{"formula": "a-InGaO (In:Ga = 1:5)", "case": "O atom (neighbours Ga at 1.92 Å (which has 3 O), In at 2.13 Å (6 O); H at 0.982 Å; 0.98 Å from the defect) at an O vacancy with one H 3.1 Å away (charge 0; as a hydroxyl; the missing O was bonded to 1 In and 2 Ga; the metals nearest to the vacant site are Ga at 1.5 Å, Ga at 1.5 Å, Ga at 3.0 Å, In at 3.0 Å and In at 3.4 Å)", "xc": "HSE06 on r²SCAN geometries", "remark": "not checked against measurements; a learned potential made the glass; this form is never the stable one in HSE06", "isotropic ¹⁷O hyperfine constant a_iso [MHz]": -53.0, "smallest-magnitude ¹⁷O A-tensor principal component [MHz]": -39.9, "¹⁷O hyperfine principal value (intermediate in magnitude) [MHz]": -40.0, "largest-magnitude principal value of the ¹⁷O hyperfine tensor [MHz]": -79.2}
{"formula": "amorphous In-Ga-Zn oxide (In:Ga:Zn = 2:1:2)", "case": "O atom (neighbours Zn at 1.90 Å (which has 3 O), Zn at 1.99 Å (4 O), Zn at 2.03 Å (5 O), In at 2.40 Å (5 O); 2.14 Å from the defect) at an O vacancy with one H 3.8 Å away (charge 0; as H on metal; the missing O was bonded to 2 In and 1 Zn; the metals nearest to the vacant site are Zn at 1.6 Å, Ga at 1.8 Å, Zn at 2.2 Å, Zn at 3.1 Å and In at 3.1 Å)", "xc": "HSE06 on r²SCAN geometries", "remark": "not checked against measurements; a learned potential made the glass; this form is never the stable one in HSE06", "isotropic ¹⁷O hyperfine constant a_iso [MHz]": -29.8, "smallest-magnitude ¹⁷O A-tensor principal component [MHz]": -18.9, "¹⁷O hyperfine principal value (intermediate in magnitude) [MHz]": -19.0, "largest-magnitude principal value of the ¹⁷O hyperfine tensor [MHz]": -51.4}